DFT results

ordered TiGe0.5Si1.5 [C222] was studied in r2SCAN, where its electronic density of states near the Fermi level (within about 0.4 eV) equals 0.334 states/eV per atom.
Within PBEsol, the Ni_{Pt} defect in PtHg2 [P4/mmm] (1 in 8) (remark: doubtful) is found to have an electronic density of states near the Fermi level (within about 0.4 eV) of 0.320 states/eV per atom.
Within r2SCAN, the Hg_{In} defect (next to 3 Ag, 4 Au and 5 Pd) in Pd4Au3Ag2In3 [Imm2] (16.7% Hg) is found to have an electronic density of states near the Fermi level (within about 0.4 eV) of 0.312 states/eV per atom.
alpha-wolfram was studied in AM05, where its electronic density of states near the Fermi level (within about 0.4 eV) equals 0.453 states/eV per atom.
Within PBE, the Co_{Fe} defect in beta-iron monoboride [Pnma] (25% Co) is found to have an electronic density of states near the Fermi level (within about 0.4 eV) of 0.731 states/eV per atom, a spin polarisation in the vicinity of the Fermi level of -57.20 %, a total spin moment m_s of the cell of 3.426 μB and a maximum atom-resolved spin moment of 1.250 μB.
The neutral O_{i} defect in Si7C [Amm2] (32-atom cell) was studied in PBE, where its electronic density of states near the Fermi level (within about 0.4 eV) equals 0.099 states/eV per atom.
Within PBE+D2, KNaCu2Mo2N4 [P-42m] is found to have an electronic density of states near the Fermi level (within about 0.4 eV) of 0.560 states/eV per atom.
Within PBE, Sn substituting for Nb in rock-salt NbC [Fm-3m] (6.25% Sn) is found to have an electronic density of states near the Fermi level (within about 0.4 eV) of 0.378 states/eV per atom.
ordered Ti1.5Zr1.5N2 [Cm] was studied in LAK, where its electronic density of states near the Fermi level (within about 0.4 eV) equals 0.522 states/eV per atom.
Within PBEsol, the Nb_{Ta} defect (site 2 of 2) in TaSi2C3 [P3m1] (1 in 8) is found to have an electronic density of states near the Fermi level (within about 0.4 eV) of 0.216 states/eV per atom.
Within LDA, TaMo3S6Se2 [Pm] (remark: doubtful) is found to have an electronic density of states near the Fermi level (within about 0.4 eV) of 0.256 states/eV per atom.
Within r2SCAN, face-centered cubic metallic silver is found to have an electronic density of states near the Fermi level (within about 0.4 eV) of 0.289 states/eV per atom.
RuCo2NiSi8 [P4/mmm] was studied in PBE, where its electronic density of states near the Fermi level (within about 0.4 eV) equals 0.365 states/eV per atom.
Within PBE, the Zr_{Nb} defect in C11b niobium disilicide (1 in 9) is found to have an electronic density of states near the Fermi level (within about 0.4 eV) of 0.365 states/eV per atom.
MgGeNSb [P3m1] was studied in PBE, where its electronic density of states near the Fermi level (within about 0.4 eV) equals 0.080 states/eV per atom.
Rh3Ir [Pmm2] was studied in RPBE, where its electronic density of states near the Fermi level (within about 0.4 eV) equals 1.601 states/eV per atom.
Within r2SCAN, W substituting for Ta in HfTaC2 [R-3m] (25% W) is found to have an electronic density of states near the Fermi level (within about 0.4 eV) of 0.273 states/eV per atom.
BaFe2Al9 [P6/mmm] was studied in PBEsol, where its electronic density of states near the Fermi level (within about 0.4 eV) equals 0.589 states/eV per atom.
Within PBE+D3, the neutral V_{Al} defect in Al2Au [I4/mcm] (24-atom cell) is found to have an electronic density of states near the Fermi level (within about 0.4 eV) of 0.361 states/eV per atom.
Within LDA, the neutral Sb_{Se} defect (site 2 of 4) in Bi3Sb3Se4S2 [P3m1] (36-atom cell) is found to have an electronic density of states near the Fermi level (within about 0.4 eV) of 0.203 states/eV per atom.
Within r2SCAN, the neutral Nb_{Ti} defect in TiNbH4 [R-3m] (24-atom cell) is found to have an electronic density of states near the Fermi level (within about 0.4 eV) of 0.344 states/eV per atom.
C substituting for N in Ti2NBr [P-6m2] (under -1% of biaxial strain in the (0001) plane (on the ordered crystal's own axes), 1 in 9) was studied in r2SCAN, where its electronic density of states near the Fermi level (within about 0.4 eV) equals 0.492 states/eV per atom.
The Zn_{In} defect (11-fold site) in Pd2In3 [P-3m1] (1 in 18) was studied in PBE (remark: doubtful), where its electronic density of states near the Fermi level (within about 0.4 eV) equals 0.344 states/eV per atom.
Within vdW-DF, the N_{C} defect (site 1 of 2) in HfMoC [P31m] (1 in 9) is found to have an electronic density of states near the Fermi level (within about 0.4 eV) of 0.488 states/eV per atom.